First-principles data

According to DFT-r2SCAN, SrYScO4 (space group Pnma) has a B0 of 132 GPa. According to DFT-r2SCAN, CoMn2Rh3O8 (space group No. 166) has a maximum local moment m_max of 3.89 μ_B, a magnetisation μ0M of 0.00 T and a magnetic energy difference ΔE = E_other − EFM (lowest-energy other order) of -16 meV per magnetic atom. At the DFT-r2SCAN level, AgZn3AlTeS4 (space group No. 1) shows a ρ of 4.45 g/cm^3, a formation energy ΔEcp relative to the most competing phases of 59 meV per atom and a cohesive energy of 3.31 eV/atom. According to DFT-r2SCAN, the (110) face of ordered AlSb0.5P0.5 (space group No. 122) has a γ_surf of 0.79 J/m². According to DFT-r2SCAN, discandium carbide (space group No. 227) has a volume per atom of 17.7 Å3/atom. At the DFT-r2SCAN level, ZrNbSi (space group No. 62) shows a ρ of 6.50 g/cm^3, a formation energy ΔEcp relative to the most competing phases of -51 meV per atom, a cohesive energy of 6.41 eV/atom and a total DOS at the Fermi energy of 0.56 per eV per atom. At the DFT-r2SCAN level, the (0001) surface of Zr3Pb2C2 (space group R-3m) (remark: on (0001), next to Pb) shows a r²SCAN barrier height Eb for dissociative chemisorption of gaseous H2 of 1.32 eV, a TS energy for H2 bond scission calculated with the r2SCAN meta-GGA of 1.32 eV and an E_ads(dissociated H2, adjacent fragments, r2SCAN) of 0.79 eV. At the DFT-r2SCAN level, Co9Ge4B2 (space group I-42m) shows a shear modulus μ of 94 GPa and a Young's modulus E of 245 GPa. At the r²SCAN+rVV10 level, the (010) face of CsLaZnTe3 (space group No. 63) shows a γ_surf of 0.28 J/m². At the DFT-r2SCAN level, the (213) surface of Co2Rh (space group I4/mmm) shows a work function of 4.60 eV. At the DFT-r2SCAN level, Mn2Be6Si (space group No. 164) shows a net magnetic moment μ of 0.00 μ_B/atom. At the r²SCAN+rVV10 level, Sr4Sc2O6Te (space group No. 139) shows a B0 of 89 GPa. According to DFT-r2SCAN, Y17Zr20N40 (space group No. 160) has an enthalpy of formation of -1.91 eV/atom. At the DFT-r2SCAN level, ErNiSn (space group No. 186) (remark: 4f levels left out) shows a calculated band gap of 0.00 eV. At the DFT-r2SCAN level, the (001) face of In31Bi29O (space group No. 8) (remark: on the InBi14 side of (001), O next to In, H to In and O) shows a DFT-r2SCAN reaction barrier for H2O dissociation from the adsorbed molecular precursor of 0.22 eV and a TS energy for H2O bond scission calculated with the r2SCAN meta-GGA of -0.33 eV. At the DFT-r2SCAN level, the (20-1) surface of Co5Ir2 (space group C2/m) shows a work function of 4.41 eV.